Calculated properties

formula	system	functional	remark	average initial-state O 1s core-level binding energy shift relative to the same atoms in the defect-free structure [eV]
amorphous InGaZnO₄	12 O atoms (those within 4 Å of the defect) at an O vacancy holding one H (charge -1; as H on metal; the missing O was bonded to 3 In and 1 Zn; nearest metals Zn at 1.6 Å, In at 2.0 Å, In at 2.3 Å, In at 2.5 Å and Ga at 3.6 Å)	DFT-r2SCAN	not checked against measurements; a learned potential made the glass; metals trap two of the electrons, and in HSE06 such forms are almost never as stable as charge +1; without the cell's charged background, about 0.2 eV higher per unit of positive charge	-0.10